Simulation summary

When rhombohedral NiCo2Sc4 (R-3m) is calculated with r2SCAN + spin-orbit coupling, the magnetic anisotropy constant is 0.0042 MJ/m³ and the magnetic anisotropy energy is 0.0016 meV per magnetic atom.
We ran r2SCAN + spin-orbit coupling on V4MnFe3 (P4/mmm) and found that its magnetic anisotropy constant is -0.14 MJ/m³ and its magnetic anisotropy energy is -0.011 meV per magnetic atom.